Computed values

| formula | symmetry | theory | calculated energy band gap [eV] |
|---|---|---|---|
| KLi2BO3 | Pnma, #62 | HSE | 5.97 |
| AlRu2O6 | P321, #150 | HSE | 0.64 |